Computed values

Q: What does SevenNet-0 (machine-learned potential) give for a neutral interstitial F atom in Sn₃Ge₁₂Si (P3m1) (pure-element reservoirs, 48-atom supercell)?
A: The formation energy is -2.4 eV.

Q: What does r2SCAN+SOC give for the neutral Rh vacancy in Mo-Ir-Rh compound Mo₂IrRh (Pmm2) (32-site supercell)?
A: The density of states within about 0.4 eV of the Fermi level is 0.780 states/eV per atom.

Q: What does HSE06 give for the Ag-Cu compound AgCu₃ (P4/mmm) (remark: doubtful: it includes the strain energy of another functional's geometry)?
A: The formation energy is 0.1 eV per atom.

Q: What does SOGGA give for a Ge-for-Ta substitution in Ta-Co compound Ta₂Co (I4/mcm) (1 out of 16)?
A: The density of states within about 0.4 eV of the Fermi level is 0.931 states/eV per atom.

Q: What does HSE06 give for a F-for-O substitution (next to 2 Mn and 1 Pd) in a sheet of manganese palladium oxide MnPdO₄ (1 out of 24) (remark: not the ground state)?
A: The calculated widest gap near the Fermi level is 2.351 eV, the calculated gap between filled and empty levels is 2.351 eV, the net spin moment of the cell is 17 μB and the largest spin moment on one atom is 2.824 μB.

Task: estimate the PBEsol result for the Mn-Fe-Pt-Co compound MnFe₂PtCo₂ (P2/m).
Answer: density of states within about 0.4 eV of the Fermi level 0.898 states/eV per atom, spin polarisation near the Fermi level -56.13 % and largest spin moment on one atom 3.281 μB

Task: estimate the r2SCAN result for the Ti-Nb-Mo compound TiNb₂Mo₅ (I4/mmm).
Answer: density of states within about 0.4 eV of the Fermi level 0.791 states/eV per atom

Q: What does r2SCAN+D3(BJ) give for USbAsO6 (Cm)?
A: The calculated band gap is 1.6 eV.

Task: estimate the r2SCAN result for the hafnium nickel germanide Hf₄NiGe (I422).
Answer: density 12.66 g/cm³, mean distance to the nearest neighbour 2.729 Å, mean distance from Ge to its 10 nearest neighbours 2.746 Å and mean distance from Ni to its 10 nearest neighbours 2.746 Å

Task: estimate the HSE06 result for a neutral Ga vacancy (site 3 of 3) in Y2Ir3CoGa4 (P-4m2) (30-atom cell, from the pure elements) (remark: doubtful: it includes the strain energy of another functional's geometry).
Answer: formation energy 2.1 eV

Task: estimate the HSE06 result for the (11-20) surface of Ga3Al2P4Sb (R3m) (7.9 Å film).
Answer: calculated band gap 1.5 eV

Q: What does r2SCAN give for an Ag-for-In substitution in CuAu-ordered copper indium sulfide (P4̄m2) (1 out of 8)?
A: The calculated widest gap near the Fermi level is 0.473 eV and the calculated gap between filled and empty levels is 0.000 eV.
Experimentally, undoped CuInS2 (chalcopyrite, I-42d) has a band gap of 1.54 eV.

Task: estimate the PET-OMat-S (machine-learned potential) result for a (100) slab of lanthanum ruthenium iridium boride LaRuIrB₂ (I4̄m2) (d_slab = 3.9 Å).
Answer: surface energy 1.9 J/m²

Task: estimate the HSE06 result for Ge₂TeSe₂S₄ (C2/m) (remark: doubtful: it includes the strain energy of another functional's geometry).
Answer: formation energy 0.0 eV per atom

Q: What does r2SCAN+D3(BJ) give for an In-for-Mo substitution in MoNbS₂Se₂ (P6̄m2) (1 out of 4) (remark: doubtful: the cells may differ in a second way, such as a distortion that only some of them made, so their differences needn't come from the stated change)?
A: The density of states within about 0.4 eV of the Fermi level is 0.633 states/eV per atom.

Task: estimate the HSE06 result for the (11-20) surface of Hf2ZnN (R-3m) (9.6 Å film) (remark: doubtful: it includes the strain energy of another functional's geometry).
Answer: surface energy 2.1 J/m²

Q: What does PBEsol give for a (100) slab of Sr-Sc-Pd-Al compound SrScPd₂Al (I4̄m2) (d_slab = 6.4 Å)?
A: The work function is 3.6 eV.

Task: estimate the WC result for a neutral Y-on-Al antisite defect (site 2 of 3) in Ca-Y-Al compound CaY₂Al₉ (R3̄m) (48-site supercell).
Answer: density of states within about 0.4 eV of the Fermi level 0.467 states/eV per atom

Task: estimate the PET-MAD-S 1.6 (machine-learned potential) result for the W-Pd-Cu compound WPd₅Cu₄ (P4/mmm).
Answer: bulk modulus 165 GPa

Q: What does BEEF-vdW give for a Sb-for-Ge substitution (6-fold site) in aluminum germanide Al₆Ge₅ (R3̄c) (1 out of 30) (remark: doubtful: it includes the strain energy of another functional's geometry)?
A: The substitution energy is 0.7 eV.

Q: What does rev-vdW-DF2 give for a neutral As-on-Sc antisite (next to 3 As and 3 S) in Sc6SbAs3S2 (P-1) (36-atom cell)?
A: The density of states within about 0.4 eV of the Fermi level is 0.349 states/eV per atom.

Task: estimate the r2SCAN result for a Li-for-Sn substitution (next to 3 S and 3 Te) in Sn₃Pb₄S₂Te₅ (P1) (1 out of 6).
Answer: calculated widest gap near the Fermi level 0.598 eV and calculated gap between filled and empty levels 0.000 eV

Task: estimate the PBEsol result for a (100) slab of mercury zinc sulfide Hg₂ZnS₃ (Cmc2₁) (d_slab = 6.0 Å).
Answer: ionization potential 5.8 eV

Q: What does PBEsol give for Y5ScAs3Te3 (Cm)?
A: The volume is 25 Å³ per atom.

Q: What does HISS+SOC give for a RuGeSi(001) slab (P4/nmm) (d_slab = 10.7 Å) (remark: doubtful)?
A: The work function is 4.8 eV.

Task: estimate the PBEsol result for a (001) slab of Ti-W compound TiW₂ (I4/mmm) (d_slab = 9.5 Å).
Answer: surface energy 4.6 J/m²

Q: What does SOGGA give for a neutral P vacancy (site 2 of 3) in Ga7P3As2Sb2 (Cm) (42-atom cell, from the pure elements) (remark: doubtful: it includes the strain energy of another functional's geometry)?
A: The formation energy is 2.0 eV.

Task: estimate the MS-PBEl result for the neutral Ru vacancy in strontium ruthenium rhodium germanide Sr₂RuRhGe₂ (P4̄m2) (pure-element reservoirs, 24-atom supercell) (remark: doubtful: it includes the strain energy of another functional's geometry).
Answer: formation energy 1.2 eV

Task: estimate the r2SCAN result for the Nb-Pt-Cu compound Nb₅Pt₄Cu (P4/mmm) (remark: doubtful).
Answer: density of states within about 0.2 eV of the Fermi level 0.670 states/eV per atom

Q: What does HSEsol give for a Rh-for-Co substitution in CoSn₂ (cobalt distannide) (I4/mcm) (1 out of 8)?
A: The density of states within about 0.4 eV of the Fermi level is 0.305 states/eV per atom.

Q: What does HISS give for the neutral Te vacancy (next to 3 Ga) in Ga₂InTeSe₂ (P1) (36-site supercell)?
A: The calculated widest gap near the Fermi level is 1.254 eV and the calculated gap between filled and empty levels is 1.254 eV.

Task: estimate the LDA result for a S-for-Se substitution in a sheet of Si₂Se (1 out of 16).
Answer: work function 4.6 eV